C13H11Br2NO3S2 (space group P-1) by r2SCAN+rVV10 => first-neighbor distance r(H–O) 1.00 Å, first-neighbor distance r(H–N) 1.04 Å, first-neighbor distance r(C–H) 1.08 Å, first-neighbor distance r(C–O) 1.23 Å, d<sub>NN</sub>(C–C) 1.36 Å, first-neighbor distance r(C–N) 1.36 Å
Sr<sub>5</sub>Si<sub>6</sub> (space group Cmmm, No. 65) by DFT (r2SCAN) => d<sub>NN</sub>(Si–Si) 2.42 Å, first-neighbor distance r(Sr–Si) 3.23 Å
C17H10BrNO3 (space group P-1) by r2SCAN+rVV10 => first-neighbor distance r(C–H) 1.08 Å, first-neighbor distance r(C–O) 1.22 Å, first-neighbor distance r(C–N) 1.33 Å, d<sub>NN</sub>(C–C) 1.36 Å, first-neighbor distance r(C–Br) 1.91 Å
Cs2RbMn2F7 (space group I4/mmm) by r2SCAN+U => first-neighbor distance r(Mn–F) 2.10 Å, first-neighbor distance r(Rb–F) 2.99 Å, first-neighbor distance r(Cs–F) 3.04 Å